Calculated properties

NiSrGe2 in R-3m, (11-20) slab, 6.0 Å film | r²SCAN | average nearest-neighbour interatomic distance: 2.580 Å | separation of the film's two opposite outermost atomic planes: 4.499 Å | minimum interatomic distance: 2.354 Å
CdZn3O4 in I-42m, (100) surface, 11.7 Å film | AM05 (remark: doubtful: it includes the strain energy of another functional's geometry) | surface energy γ: 2.0 J m-2